Computed values

Q: What does rev-vdW-DF2 give for the band of the symmetric B-Cl stretch of Cl bonded to B (mixed with the Si-B stretch of B bonded to two Cl and Si; the higher in wavenumber of 2 such; one mode per cell) at the reacting site after the step Si-H* + BCl3 → Si-BCl2* + HCl on H-terminated Si(100)-(2×1) (one H per dimer atom) (slab model with a cell area of 1.2 nm²) (remark: the product may have lower forms)?
A: The harmonic vibrational wavenumber ν̃ is 840 cm⁻¹.

Q: What does r²SCAN+rVV10 give for the band of the Si-O stretch of OH bonded to Si (mixed with the bend of OH bonded to Si; motion of the slab's own bonds; the lower in wavenumber of 2 such; 2 modes per cell) at the reacting site after the step Ru(chd)(CO)3 → Ru(chd)(CO)2* + CO (chd = 1,3-cyclohexadiene) on hydroxylated α-cristobalite SiO₂(101) (single silanols, 4.9 OH/nm²) (slab model with a cell area of 1.6 nm²) (remark: such values missed their lab check in r2SCAN+rVV10; the product may have lower forms)?
A: The intensity-weighted average harmonic wavenumber is 924 cm⁻¹ and the harmonic wavenumber after deuteration (H → D) is 820 cm⁻¹.

Task: estimate the RPBE at r²SCAN's lattice result for the complex formed by a H interstitial defect and a B dopant on an In site in cubic InP [F4̄3m] (charge -1, C3v symmetry, local vibrational mode: the 3rd highest of 7 found about its light atoms, 2-fold degenerate) (remark: the defect has a further local mode, which wasn't calculated).
Answer: harmonic vibrational frequency (64-site supercell, single k-point) 557 cm⁻¹

Task: estimate the HSE06 at r²SCAN's lattice result for the complex formed by a H interstitial defect and a La dopant on a Hf site in ferroelectric orthorhombic HfO₂ (charge -2, C1 symmetry, local vibrational mode: the 2nd highest of 3).
Answer: ω_harm 1202 cm⁻¹

Task: estimate the rev-vdW-DF2 result for the band of the bend of OH bonded to two Al (mixed with the bend of OH bonded to two Al and Mo; the 4th highest in wavenumber of 7 such; one mode per cell) at the reacting site before the step O-H* + (O)2MoF4* → (O)3MoF3* + HF (earlier: MoF6 binds at O-H and loses F as HF, then the grafted group loses F as HF to another O-H) on hydroxylated α-Al₂O₃(0001) with a bridging OH density of 15.3 nm⁻² (slab model with a cell area of 1.4 nm²) (remark: such values missed their lab check in r2SCAN+rVV10).
Answer: harmonic vibrational wavenumber ν̃ 832 cm⁻¹

Q: What does GGA-PBEsol give for the band of the Hf-O stretch of O bonded to Hf and three Zr (mixed with the Zr-O stretch of O bonded to Hf and three Zr; Zr-O stretch of O bonded to Hf and Zr; one mode per cell) at the reacting site before the step O-H* + O-HfCl3* → (O)2HfCl2* + HCl (earlier: HfCl4 binds at O-H and loses Cl as HCl) on hydroxylated m-ZrO₂(1̄11) surface at a bridging OH coverage of 4.5 nm⁻² (slab model with a cell area of 1.3 nm²) (remark: such values missed their lab check in r2SCAN+rVV10; less sure, as it couples to atoms that were held)?
A: The harmonic vibrational wavenumber ν̃ is 521 cm⁻¹.

Q: What does r²SCAN give for the complex formed by a P dopant on a Si site and a Cl dopant on a C site in 4H-SiC [P6₃mc] (4H polytype, charge +1, Cs symmetry, local vibrational mode: the highest of 3, mostly of atoms other than the defect's P, in a phonon gap) (remark: its lab check passed, but had no case like this)?
A: The ω_harm is 677 cm⁻¹ and the harmonic frequency with ¹³C replacing one ¹²C atom 1.81 Å from the defect's P is 659 cm⁻¹.

Q: What does r²SCAN+rVV10 give for the band of the umbrella of CH3 bonded to Si (2 modes per cell) at the reacting site after the step SiMe3(NMe2) → SiMe3* + NMe2* on clean MgO(100) (slab model with a cell area of 1.4 nm²) (remark: such values missed their lab check in r2SCAN+rVV10; the product may have lower forms)?
A: The intensity-weighted average harmonic wavenumber is 1271 cm⁻¹ and the harmonic wavenumber after deuteration (H → D) is 995 cm⁻¹.

Q: What does r²SCAN+rVV10 give for the band of the antisymmetric deformation of CH3 bonded to N (4 modes per cell) at the reacting site after the step SiMe3(NMe2) → SiMe3* + NMe2* on clean β-Ga₂O₃(010) surface (slab model with a cell area of 1.4 nm²) (remark: such values missed their lab check in r2SCAN+rVV10; the product may have lower forms)?
A: The intensity-weighted average harmonic wavenumber is 1498 cm⁻¹ and the harmonic wavenumber after deuteration (H → D) is 1079 cm⁻¹.

Task: estimate the r²SCAN result for the complex formed by a Be interstitial defect and an Al dopant on a Ga site in alpha-GaN (charge +2, Cs symmetry, local vibrational mode: the 5th highest of 10 found about its light atoms, in a phonon gap) (remark: its lab check passed, but had no case like this; further local modes may be missing).
Answer: ω_harm 520 cm⁻¹

Q: What does PBEsol at r²SCAN's lattice give for the complex formed by a C dopant on an O site and a C dopant on an O site in ordered Hf₀.₅Zr₀.₅O₂ [Pc] (polar orthorhombic phase, Hf and Zr in alternate (001) planes, charge +4, at a 4-fold site of O, C1 symmetry, local vibrational mode: the highest of 4, shared by the defect's C and C) (remark: its lab check passed, but had no case like this; the structure may be metastable in r2SCAN)?
A: The ω_harm is 1470 cm⁻¹.

Q: What does rev-vdW-DF2 give for the band of the skeletal bend at B bonded to two F and Ru (mixed with the Ru-F stretch of F bonded to B and Ru; the higher in wavenumber of 2 such; one mode per cell) at the reacting site before the step F* + BF2* → BF3 (earlier: BF3 dissociates at its bond to F) on bare Ru(0001) (1.0 nm² cell) (remark: such values missed their lab check in r2SCAN+rVV10)?
A: The harmonic vibrational wavenumber ν̃ is 545 cm⁻¹.

Q: What does GGA-PBEsol give for the band of the bend of CH bonded to two C and Ru (mixed with the bend of CH bonded to two C and Ir; the 2nd highest in wavenumber of 6 such; one mode per cell) at the reacting site after the step RuCp2 → Ru(C5H5)* + C5H5* on bare Ir(111) (1.0 nm² cell) (remark: such values missed their lab check in r2SCAN+rVV10; the product may have lower forms)?
A: The harmonic vibrational wavenumber ν̃ is 1227 cm⁻¹.

Task: estimate the r²SCAN+rVV10 result for the band of the rock of CH3 bonded to Al (mixed with the Al-C stretch of CH3 bonded to Al; 2 modes per cell) at the reacting site before the step Cl* + AlMe2* → AlMe2Cl (earlier: AlMe2Cl monomer dissociates at its bond to Cl) on uncovered (111) face of rhodium (slab model with a cell area of 1.0 nm²) (remark: such values missed their lab check in r2SCAN+rVV10).
Answer: intensity-weighted average harmonic wavenumber 647 cm⁻¹ and harmonic wavenumber after deuteration (H → D) 507 cm⁻¹

Task: estimate the GGA-PBEsol result for the band of the antisymmetric N-H stretch of NH2 bonded to Hf (the lower in wavenumber of 2 such; one mode per cell) at the reacting site before the step N-HfCl(NH2)2* + NH3 → N-Hf(NH2)3* + HCl (earlier: HfCl4 binds at N-H and loses Cl as HCl, then NH3 replaces the grafted group's Cl with NH2, releasing HCl (twice)) on β-Si₃N₄(0001) with surface densities of 6.0 nm⁻² for NH₂ and 6.0 nm⁻² for NH (slab model with a cell area of 1.5 nm²) (remark: such values missed their lab check in r2SCAN+rVV10).
Answer: harmonic vibrational wavenumber ν̃ 3424 cm⁻¹

Q: What does rev-vdW-DF2 give for the band of the O-H stretch of hydrogen-bonded OH bonded to Ga and In (one mode per cell) at the reacting site before the step O-H* + O-AlCl2* → (O)2AlCl* + HCl (earlier: AlCl3 monomer binds at O-H and loses Cl as HCl) on amorphous InGaZnO4 with 6.9 OH per nm² (1.2 nm² cell) (remark: such values missed their lab check in r2SCAN+rVV10; one small patch, and a learned potential made the glass; other bonds also changed, which the equation doesn't show)?
A: The harmonic vibrational wavenumber ν̃ is 3200 cm⁻¹.

Q: What does RPBE at r²SCAN's lattice give for the complex formed by an As vacancy defect and a N dopant on an As site in zinc blende GaAs [F4̄3m] (charge +1, C1 symmetry, local vibrational mode: the 2nd highest of 3) (remark: the cell may be too small)?
A: The harmonic vibrational frequency (64-site supercell, single k-point) is 436 cm⁻¹.

Task: estimate the r²SCAN+rVV10 result for the band of the Al-O stretch of OH bonded to Al (mixed with the bend of OH bonded to Al; motion of the slab's own bonds; 4 modes per cell) at the reacting site before the step O-H* + MoO2Cl2 → O-MoO2Cl* + HCl on AlN(101̄0) slab with a single H adsorbed on every top-layer N and a single OH on every top-layer Al (slab model with a cell area of 0.9 nm²).
Answer: intensity-weighted average harmonic wavenumber 791 cm⁻¹ and harmonic wavenumber after deuteration (H → D) 797 cm⁻¹

Task: estimate the GGA-PBEsol result for the band of the symmetric Si-Cl stretch of Cl bonded to Si (one mode per cell) at the reacting site after the step SiH2Cl2(g) → SiHCl2* + H* (at the two atoms of one dimer (bare Ge and bare Ge)) on clean 2×1-reconstructed Ge(001) surface (slab model with a cell area of 2.6 nm²) (remark: the product may have lower forms).
Answer: harmonic vibrational wavenumber ν̃ 506 cm⁻¹

Task: estimate the r²SCAN result for a N dopant on a S site in 2H-WS₂ (2H polytype, at the measured lattice, charge 0, C3v symmetry, local vibrational mode: the 2nd highest of 3, 2-fold degenerate).
Answer: ω_harm 595 cm⁻¹, harmonic frequency from the reduced set of displacements used to compare functionals 599 cm⁻¹ and harmonic vibrational frequency with the defect's ¹⁴N replaced by ¹⁵N 575 cm⁻¹

Q: What does GGA-PBEsol give for the band of the wag of CH2 bonded to three Mo (one mode per cell) at the reacting site after the step Me* → CH2* + H* (earlier: Me is adsorbed alone) on uncovered (110) face of molybdenum (slab model with a cell area of 1.1 nm²) (remark: such values missed their lab check in r2SCAN+rVV10; the product may have lower forms)?
A: The harmonic vibrational wavenumber ν̃ is 647 cm⁻¹.

Task: estimate the RPBE result for the complex formed by a P dopant on a Se site and an O dopant on a Se site in 2H-WSe₂ (2H polytype, at the measured lattice, charge -1, C3v symmetry, local vibrational mode: the 2nd highest of 5, 2-fold degenerate).
Answer: ω_harm 460 cm⁻¹

Task: estimate the r²SCAN result for the complex formed by a H interstitial defect and a La vacancy defect in rhombohedral AlLaO₃ [R3̄c] (charge -2, C2 symmetry, local vibrational mode: the highest of 2, mainly a stretch of O-H).
Answer: ω_harm 3674 cm⁻¹, harmonic vibrational frequency of the deuterated defect (H → D) 2673 cm⁻¹ and ¹⁸O-labelled mode wavenumber in the harmonic approximation (label replacing one ¹⁶O at 0.97 Å from the H of the defect) 3662 cm⁻¹

Task: estimate the RPBE at r²SCAN's lattice result for the complex formed by an O vacancy defect and an Al dopant on a La site in hexagonal La₂O₃ (charge 0, at a 4-fold site of O, C1 but nearly Cs symmetry, local vibrational mode: the highest of 2, mainly a stretch of O-Al) (remark: its lab check passed, but had no case like this; may lie within the host's longitudinal optical band).
Answer: ω_harm 554 cm⁻¹

Q: What does PBEsol at r²SCAN's lattice give for the complex formed by a H interstitial defect and a Te dopant on a P site in 3C-GaP (charge 0, C3v symmetry, local vibrational mode: the highest of 2, mainly a stretch of Ga-H) (remark: the cell may be too small)?
A: The harmonic vibrational frequency (64-site supercell, single k-point) is 1548 cm⁻¹.

Task: estimate the HSE06 at r²SCAN's lattice result for the complex formed by a N dopant on a Se site and an In dopant on a Zn site in zinc blende ZnSe (charge 0, C3v symmetry, local vibrational mode: the highest of 2, mainly a stretch of In-N).
Answer: harmonic vibrational frequency (64-site supercell, single k-point) 556 cm⁻¹